Simulation summary

Crystal & Case & Functional & Remark & Result \\
\hline
a Si vacancy near the interface of HfO2 on Si(001) & 4.6 Å into the Si from interface 2, the lower (001) face of Si against HfO2, at a site bonded to 4 Si & r²SCAN & one site in one model; a nearby site is lower; a lower state of another sort isn't counted; the defect moves or rebonds away from this site; not converged with the cell's size; the same calculation in HSE06 missed its lab check & U_eff (q = 0) 0.85 eV; U_eff (q = -1) 0.15 eV \\
N on O's site in amorphous Ga-Zn oxide (Ga:Zn = 1:2) & at an O site originally bonded to Ga at 1.85 Å, Zn at 2.01 Å, Zn at 2.01 Å, Zn at 2.10 Å & HISS & a learned potential made the glass; not checked against measurements, and a related check on crystals missed; a single hole may be bound too weakly; one site in one model; may include the glass's own relaxation & effective correlation energy U -0.12 eV \\
C at an interstitial site near the interface between (1$\bar{1}$00)-oriented 4H-SiC and its SiO$_{2}$ overlayer & 0.6 Å into the amorphous SiO2 from interface 2, bonded to 1 C + 1 O at charge +2, bonded to 1 C + 2 Si at charge -2 & r²SCAN & one site in one model; not converged with the cell's size; the same calculation in HSE06 missed its lab check & U_eff (q = -1) 0.35 eV \\
silicon monovacancy near the interface of Si$_{4}$O$_{5}$N$_{2}$ with the (001) face of silicon & 1.0 Å into the Si from interface 1, at a site bonded to 1 O + 3 Si & HSE & one site in one model; its rebonding leaves an atom further out short of a bond; this method missed its lab check & U_eff (q = +1) 0.59 eV \\
O interstitial near the amorphous HfO$_{2}$/amorphous InGaZnO$_{4}$ interface & 0.8 Å into the amorphous InGaZnO4 from interface 2, bonded to 1 Hf + 1 In + 1 O at charge +1, bonded to 1 Ga + 2 Hf at charge -2 & HSE & one site in one model; includes a wider rearrangement of the stack; the defect moves or rebonds away from this site; not converged with the cell's size; its depth differs with its charge; this method missed its lab check & U_eff (q = -1) -1.91 eV \\
near-interfacial O_i defect in a heterostructure of HfO$_{2}$/SiO$_{2}$ on Si$_{0.5}$Ge$_{0.5}$(001) epitaxially strained to Si & 0.1 Å into the amorphous SiO2 from interface 1, the upper (001) face of Si0.5Ge0.5 against SiO2, bonded to 2 Si at charge 0, bonded to 2 Si at charge -2 & TASK & one site in one model; the defect moves or rebonds away from this site; not converged with the cell's size; the same calculation in HSE06 missed its lab check & U_eff (q = -1) -0.88 eV \\
vacant O site near the boundary between non-crystalline La$_{2}$O$_{3}$ and non-crystalline HfO$_{2}$ & 3.2 Å into the amorphous HfO2 from interface 2, at a site bonded to 3 Hf & TASK & one site in one model; not converged with the cell's size; a lower structure may be missing; the same calculation in HSE06 missed its lab check & U_eff (q = +1) 0.24 eV \\
oxygen vacancy (V_O) in the vicinity of the HfO$_{2}$/GaN(0001) interface & 1.9 Å into the amorphous HfO2 from interface 2, the N face, (000-1), of GaN against HfO2, at a site bonded to 2 Hf & TASK & one site in one model; a nearby site is lower; a lower state of another sort isn't counted; includes a wider rearrangement of the stack; not converged with the cell's size; a lower structure may be missing; the same calculation in HSE06 missed its lab check & U_eff (q = +1) 0.21 eV \\
N_O defect near the interface between amorphous HfO$_{2}$ and the amorphous In$_{3}$GaZn$_{2}$O$_{8}$ beneath it & 0.5 Å into the amorphous In3GaZn2O8 from interface 1, at a site bonded to 1 Ga + 1 Hf + 1 Zn & r²SCAN & one site in one model; includes a wider rearrangement of the stack; not converged with the cell's size; the same calculation in HSE06 missed its lab check & U_eff (q = +2) -0.22 eV; U_eff (q = +1) -0.53 eV \\
interstitial O near the interface of amorphous Al2O3 on amorphous SiO2 & 5.5 Å into the amorphous Al2O3 from interface 2, bonded to 1 O at charge +2, bonded to 2 Al at charge -2 & HISS & one site in one model; includes a wider rearrangement of the stack; not converged with the cell's size; an unsure charge correction; the same calculation in HSE06 missed its lab check & U_eff (q = +1) 1.45 eV \\
O interstitial near the amorphous HfO$_{2}$/amorphous InGaZn$_{4}$O$_{7}$ interface & 0.5 Å into the amorphous InGaZn4O7 from interface 1, bonded to 1 Ga + 1 In + 2 Zn at charge 0, bonded to 1 Ga + 1 In + 2 Zn at charge -2 & HISS & one site in one model; includes a wider rearrangement of the stack; the defect moves or rebonds away from this site; the same calculation in HSE06 missed its lab check & U_eff (q = -1) -0.77 eV \\
N on O's site in amorphous In-Ga-Zn oxide (In:Ga:Zn = 3:1:1) & at an O site originally bonded to Zn at 1.92 Å, In at 2.06 Å, In at 2.08 Å & HSE & a learned potential made the glass; not checked against measurements, and a related check on crystals missed; a single hole may be bound too weakly; one site in one model; includes a lasting rearrangement of the glass & effective correlation energy U -0.29 eV \\
N vacancy near the heterointerface of Al$_{0.5}$Ga$_{0.5}$N grown pseudomorphically on GaN(0001) & 6.1 Å into the Al0.5Ga0.5N from interface 1, the Ga face, (0001), of GaN against Al0.5Ga0.5N, at a site bonded to 2 Al + 2 Ga & r²SCAN & one site in one model; the same calculation in HSE06 missed its lab check & U_eff (q = +2) 0.01 eV; U_eff (q = +1) 2.65 eV; U_eff (q = 0) 0.39 eV \\
an As vacancy near the interface of HfO2 on In-terminated InAs(001) & 8.1 Å into the InAs from interface 1, the upper cation-terminated (001) face of InAs against HfO2, at a site bonded to 4 In & HSE & one site in one model; includes a wider rearrangement of the stack; not converged with the cell's size; this method missed its lab check & U_eff (q = -2) -0.18 eV \\
indium on the phosphorus site near the Al$_{2}$O$_{3}$/indium-terminated InP(001) interface & 1.1 Å into the InP from interface 2, the lower cation-terminated (001) face of InP against Al2O3, at a site bonded to 4 In & TASK & one site in one model; includes a wider rearrangement of the stack; the same calculation in HSE06 missed its lab check & U_eff (q = +3) -0.04 eV; U_eff (q = +2) 0.85 eV; U_eff (q = +1) -0.07 eV; U_eff (q = 0) 0.33 eV; U_eff (q = -1) 0.50 eV \\
interstitial O in amorphous In-Ga-Zn oxide (In:Ga:Zn = 1:1:2) & at a site where it rests at charge 0 as a peroxide ion, with O bonded to Ga at 1.93 Å, Zn at 2.04 Å, and O bonded to Ga at 1.89 Å, Zn at 1.97 Å & HSE & a learned potential made the glass; not checked against measurements, and a related check on crystals missed; a single hole may be bound too weakly; one site in one model; includes a lasting rearrangement of the glass & effective correlation energy U -0.42 eV \\
a Ga vacancy near the interface of SiO2 on GaN(1-100) & 6.3 Å into the GaN from interface 1, at a site bonded to 4 N & r²SCAN & one site in one model; the defect moves or rebonds away from this site; a broken-symmetry spin state; the same calculation in HSE06 missed its lab check & U_eff (q = +2) -0.41 eV; U_eff (q = +1) 0.09 eV \\
interstitial H near the interface of orthorhombic HfO2(100) on amorphous Al2O3 & 6.3 Å into the orthorhombic HfO2 from interface 2, bonded to 1 O at charge +1, bonded to 2 Hf at charge -1 & r²SCAN & one site in one model; the H stays a proton, with its electrons on the stack's own atoms; its depth differs with its charge; the same calculation in HSE06 missed its lab check & U_eff (q = 0) -3.10 eV \\
substitutional carbon defect (C_Si) near the Al$_{2}$O$_{3}$-on-SiC interface (4H polytype, (0001) plane) & 4.2 Å into the 4H-SiC from interface 1, the Si face, (0001), of 4H-SiC against Al2O3, at a site bonded to 4 C & r²SCAN & one site in one model; the same calculation in HSE06 missed its lab check & U_eff (q = 0) 4.02 eV \\
arsenic vacancy (V_As) in the vicinity of the HfO$_{2}$/GaAs(110) interface & 0.9 Å into the GaAs from interface 1, the upper (110) face of GaAs against HfO2, at a site bonded to 3 Ga + 1 Hf & r²SCAN & one site in one model; includes a wider rearrangement of the stack; the defect moves or rebonds away from this site; not converged with the cell's size; the same calculation in HSE06 missed its lab check & U_eff (q = -1) 0.55 eV; U_eff (q = -2) -0.12 eV \\
V_Si near the interface of HfO$_{2}$ over SiO$_{2}$ on Si(001) & 1.7 Å into the Si from interface 1, the upper (001) face of Si against SiO2, at a site bonded to 4 Si & HISS & one site in one model; a nearby site is lower; a lower state of another sort isn't counted; the defect moves or rebonds away from this site; includes a wider rearrangement of the stack; the same calculation in HSE06 missed its lab check & U_eff (q = +1) 0.72 eV; U_eff (q = 0) 0.11 eV \\
Al vacancy near the interface of SiO$_{2}$ on the polar faces of Al$_{0.25}$Ga$_{0.75}$N & 0.6 Å into the Al0.25Ga0.75N from interface 1, the metal face, (0001), of Al0.25Ga0.75N against SiO2, at a site bonded to 3 N + 1 O & r²SCAN & one site in one model; a broken-symmetry spin state; the same calculation in HSE06 missed its lab check & U_eff (q = -1) 0.82 eV \\
oxygen vacancy (V_O) in the vicinity of the Al$_{2}$SiO$_{5}$/GaN(0001) interface & 3.3 Å into the amorphous Al2SiO5 from interface 1, the Ga face, (0001), of GaN against Al2SiO5, at a site bonded to 2 Al + 1 Si & HSE & one site in one model; includes a wider rearrangement of the stack; not converged with the cell's size; a lower structure may be missing; this method missed its lab check & U_eff (q = +1) -2.72 eV \\
O_i in amorphous InGaZnO$_{4}$ with a low mass density of 5.53 g/cm³ & at a site where it rests at charge 0 as a peroxide ion, with O bonded to Ga at 1.87 Å, Zn at 1.95 Å, and O bonded to Zn at 1.96 Å, Zn at 2.19 Å & r²SCAN & a learned potential made the glass; not checked against measurements, and a related check on crystals missed; a single hole may be bound too weakly; one site in one model; includes a lasting rearrangement of the glass; the holes would rather be in the valence band & effective correlation energy U 0.79 eV \\